Calculated properties

Q: What does DFT-PBE give for the neutral nitrogen vacancy (VN) (site 6 of 6) in ZnAl6SiN8 [#6] (32-atom simulation cell)?
A: The net spin moment of the cell is 1 μB and the largest spin moment on one atom is 0.074 μB.

Q: What does DFT-PBE give for a neutral Mg vacancy (site 3 of 4) in Mg4GeSiO8 [Ima2] (28-atom cell)?
A: The net spin moment of the cell is 2 μB and the largest spin moment on one atom is 0.433 μB.

Q: What does r²SCAN+D3(BJ)-ATM give for a barium atom occupying a lanthanum lattice site (BaLa) in La2O3 [#12] (-4.5% equibiaxial strain parallel to (11-20), Ba doping level 25%)?
A: The net spin moment of the cell is 1 μB and the largest spin moment on one atom is 0.324 μB.

Q: What does HSE03 give for a neutral Fe vacancy in spinel FeCr2S4 [Fd-3m] (28-atom cell)?
A: The net spin moment of the cell is 10 μB and the largest spin moment on one atom is 3.750 μB.

Q: What does DFT-PBE give for a gold atom occupying a zinc lattice site (AuZn) (site 1 of 2) in CdZn2In2O6 [#160] (site fraction 1/8) (remark: doubtful: the moment doesn't fit the electron count, so bands are partly filled on this k-mesh)?
A: The net spin moment of the cell is 0.556 μB and the largest spin moment on one atom is 0.206 μB.

Task: estimate the mBJ result for the neutral tantalum vacancy (VTa) in Li2TaNbO6 [#146] (40-atom simulation cell).
Answer: net spin moment of the cell 5 μB and largest spin moment on one atom 0.920 μB

Task: estimate the DFT-PBEsol result for Al substituting for Si in GeSi2O6 [C2] (25% Al).
Answer: net spin moment of the cell 1 μB and largest spin moment on one atom 0.200 μB

Task: estimate the r²SCAN+D3(BJ) result for neutral hydrogen at an interstitial site (H_i) in zincblende GaAs (32-atom simulation cell).
Answer: net spin moment of the cell 0.926 μB and largest spin moment on one atom 0.156 μB

Task: estimate the r²SCAN+rVV10 result for the neutral chromium vacancy (VCr) in a sheet of GeCr2SiSe6 (30-atom simulation cell) (remark: doubtful: the moment doesn't fit the electron count, so bands are partly filled on this k-mesh).
Answer: net spin moment of the cell 12.96 μB and largest spin moment on one atom 2.947 μB

Task: estimate the DFT (LDA) result for a gallium atom occupying a silicon lattice site (GaSi) (site 4 of 5) in GeSi5N8 [#6] (site fraction 1/10) (remark: doubtful: the moment doesn't fit the electron count, so bands are partly filled on this k-mesh).
Answer: net spin moment of the cell 0.654 μB and largest spin moment on one atom 0.195 μB

Task: estimate the DFT-PBE result for a bismuth atom occupying a tin lattice site (BiSn) (site 3 of 3) in Sn3GeO8 [#47] (site fraction 1/6) (remark: doubtful).
Answer: net spin moment of the cell 0.352 μB and largest spin moment on one atom 0.054 μB

Q: What does r²SCAN+D3(BJ)-ATM give for a germanium atom occupying a phosphorus lattice site (GeP) (site 1 of 2) in BaSrCd4P4 [#2] (site fraction 1/12) (remark: doubtful)?
A: The net spin moment of the cell is 0.166 μB and the largest spin moment on one atom is 0.036 μB.